Computed values

With r2SCAN, we obtain for MnPd5 (space group P-62m) (remark: not the ground state) a B_0 of 168 GPa. Calculations on TiIrRhAl (space group I-4m2, No. 119) with PBEsol yield a lowest Γ-point phonon frequency excluding acoustic modes (imaginary reported as negative) of 140.5 cm^-1. Calculations on manganese (Mn) (space group R-3m, No. 166) (at a pressure of 5 GPa) with WC yield an average DOS within approximately ±0.2 eV of the Fermi level of 1.369 states/eV per atom and an average electron speed at the Fermi level of 2.983 10⁵ m/s. With r2SCAN, we obtain for ordered TiPtGe0.5Sn0.5 (space group R3m, No. 160) a lattice parameter a of 4.286 angstrom, a c-axis length of 21.11 angstrom, a volumetric mass density of 10.05 g/cm³ and an avg. NN distance r_NN of 2.580 angstrom.